Calculated properties

formula & space group & system & functional & remark & result \\
\hline
ScIn$_3$S$_6$ & P2$_1$/m, no. 11 & Y on the Sc site (Y$_{\mathrm{Sc}}$), 1 in every 4 substituted & r2SCAN & - & ΔE$_{sub}$ -1.0 eV \\
Ca$_2$MgZn$_4$Al$_3$ & P$\bar{4}$m2, no. 115 & neutral Zn-on-Al antisite (Zn$_{\mathrm{Al}}$) (5-fold site), 30-atom supercell & HSE06 & - & electronic density of states near the Fermi level (within about 0.4 eV) 0.374 states/eV per atom \\
MoPt$_4$ & C2/m, no. 12 & Ni on the Pt site (Ni$_{\mathrm{Pt}}$), 1 in every 24 substituted & r2SCAN & - & a-axis length 8.801 Å; unit-cell parameter b 3.891 Å; lattice constant c 6.214 Å; average distance from the impurity site to the 12 nearest atoms 2.738 Å; relative change in volume per atom -0.878 % \\
ScZr$_5$Rh$_6$(010) & Cmmm, no. 65 & slab thickness = 20.7 Å & r2SCAN & - & vacuum work function 3.9 eV \\
Sr$_2$PtNiO$_6$ & R$\bar{3}$, no. 148 & La on the Sr site (La$_{\mathrm{Sr}}$), 1 in every 6 substituted & HSE06 & doubtful: it includes the strain energy of another functional's geometry & ΔE$_{sub}$ -4.5 eV \\
TaMoO$_4$(110) & I4$_1$md, no. 109 & slab thickness = 4.9 Å & PET-OMAD-S (machine-learned potential) & - & surface energy 1.6 J/m^2 \\
RhAg$_8$(001) & I4/mmm, no. 139 & slab thickness = 8.1 Å & vdW-DF-C09 & - & vacuum work function 4.4 eV \\
beta-HgS & - & Co on the Hg site (Co$_{\mathrm{Hg}}$), 1 in every 16 substituted & r2SCAN & - & a-axis length 5.883 Å; average distance from the impurity site to the 4 nearest atoms 2.301 Å; relative change in volume per atom -2.309 % \\